DFT results

Formula  Symmetry  Case  Theory  Result
Mo₂NiRh  P4/mmm  -  HSE06  density of states N(E) averaged over approximately EF ± 0.4 eV 0.649 states/eV per atom
GeNTa₃  Cmcm  neutral antisite Ge on the N sublattice (Ge_N), 30-atom supercell  HSE06  density of states N(E) averaged over approximately EF ± 0.4 eV 0.336 states/eV per atom
Co₂GaY₂  C2/m  substitutional Hg on the Ga site (Hg_Ga), sublattice concentration 1/6  BEEF-vdW  density of states N(E) averaged over approximately EF ± 0.4 eV 0.975 states/eV per atom; electron spin polarization in an energy window around EF -16.95 %; maximum site-projected spin moment 0.572 μB
Fe₃Ga  Pm3̄n  neutral antisite Fe on the Ga sublattice (Fe_Ga), 32-atom supercell  vdW-DF2  density of states N(E) averaged over approximately EF ± 0.4 eV 0.827 states/eV per atom; electron spin polarization in an energy window around EF -13.60 %; net magnetic moment of the simulation cell (spin only) 54.54 μB; maximum site-projected spin moment 2.265 μB